NbMg$_2$N$_3$ (1 0 0) surface (Cmc2$_1$) by r²SCAN => E$_{surf}$ 1.31 J m-2
CsFeSe2 (C2/c), (100) surface by r²SCAN+rVV10 => E$_{surf}$ 0.35 J m-2
AlFeCu$_2$Te$_4$ (1 1 4) surface (P$\bar{4}$m2) by r²SCAN => E$_{surf}$ 0.38 J m-2
HgIn2Te2 (P-3m1), (0001) surface by r²SCAN+rVV10 => E$_{surf}$ 0.12 J m-2
Mn2Ti7Nb2N9 (I4/mmm), (001) surface by r²SCAN => E$_{surf}$ 1.29 J m-2
MoMn$_3$O$_6$ (0001) surface (R3) by r²SCAN+U => E$_{surf}$ 0.87 J m-2
CdInSbTe (R3m), (0001) surface by r²SCAN+rVV10 => E$_{surf}$ 0.26 J m-2
Mn$_2$Cr$_3$ (1 0 7) surface (I4/mmm) by r²SCAN+rVV10 => E$_{surf}$ 2.27 J m-2
Cr3Ir4MoO20 (P1), (001) surface by r²SCAN => E$_{surf}$ 0.93 J m-2
A15 Nb$_3$Si (2 1 1) surface by r²SCAN => E$_{surf}$ 2.11 J m-2
NiF2 (Pbcn), (221) surface by r²SCAN+rVV10 => E$_{surf}$ 0.97 J m-2
Cu$_5$Co$_3$ (01$\bar{1}$5) surface (R$\bar{3}$m) by r²SCAN => E$_{surf}$ 1.97 J m-2
BeFe$_4$V$_2$Si (01$\bar{1}$5) surface (R$\bar{3}$m), spin-restricted by r²SCAN => E$_{surf}$ 3.72 J m-2
CuMnFeO4 (P4122), (113) surface by r²SCAN (remark: may be polar) => E$_{surf}$ 1.23 J m-2
Nb12Mn3Sn (Fm-3), (100) surface by r²SCAN => E$_{surf}$ 2.37 J m-2
NiAs-type MgTe (P63/mmc), (11-20) surface by r²SCAN+rVV10 => E$_{surf}$ 0.58 J m-2
Mn$_2$MgSr$_2$P$_2$O$_2$ (0001) surface (P$\bar{3}$m1) by r²SCAN (remark: may be polar) => E$_{surf}$ 0.59 J m-2
Fe5SiB2 (I4/mcm), (102) surface by r²SCAN => E$_{surf}$ 2.35 J m-2
Ca3(BO3)2 (R-3c), (01-12) surface by r²SCAN => E$_{surf}$ 0.85 J m-2
VSi2N4 (P63/mmc), (0001) surface by r²SCAN => E$_{surf}$ 0.05 J m-2
Co$_4$Mo$_3$MgGe$_4$ (0 0 1) surface (I$\bar{4}$2m), spin-restricted by r²SCAN+rVV10 (remark: may be polar) => E$_{surf}$ 2.75 J m-2
Zr2Co2In (P4/mbm), (001) surface by r²SCAN => E$_{surf}$ 1.79 J m-2
SnCo$_2$Br$_6$ (0 0 1) surface (I4mm) by r²SCAN+rVV10 (remark: perhaps lowered by a distortion) => E$_{surf}$ 0.23 J m-2
Tl$_2$S (01$\bar{1}$3) surface (P$\bar{3}$m1) by r²SCAN+rVV10 => E$_{surf}$ 0.24 J m-2
HgZn2In4Se9 (P1), (01-1) surface by r²SCAN+rVV10 => E$_{surf}$ 0.52 J m-2
MoLiO$_2$ (1 0 5) surface (I4$_1$/amd) by r²SCAN+U => E$_{surf}$ 1.51 J m-2
ordered BeTe$_{0.75}$Se$_{0.25}$ (1 0 0) surface (P$\bar{4}$m2) by r²SCAN => E$_{surf}$ 0.44 J m-2
tetragonal Mo$_5$Si$_3$ (1 1 2) surface by r²SCAN => E$_{surf}$ 2.55 J m-2
CsAsTe (I-4), (110) surface by r²SCAN+rVV10 => E$_{surf}$ 0.10 J m-2
Pd$_2$Se (3 0 1) surface (Pnma) by r²SCAN => E$_{surf}$ 0.56 J m-2
LaCs$_2$F$_5$ (1 1 1) surface (Cmcm) by r²SCAN => E$_{surf}$ 0.25 J m-2
NbRuSrBaO$_6$ (1 1 0) surface (F$\bar{4}$3m) by r²SCAN => E$_{surf}$ 1.39 J m-2